| Crystal | Symmetry | Method | Formation energy per atom [eV atom⁻¹] |
|---|---|---|---|
| RbNa2P | Pmmn, No. 59 | r²SCAN+rVV10 | -0.41 |